We ran DFT (r2SCAN) on a (110)-oriented surface of CuPd₃Zr₂ [P4mm] (CuPd3Zr2 termination above CuPd3Zr2) and found that its surface energy is 1.57 J/m2.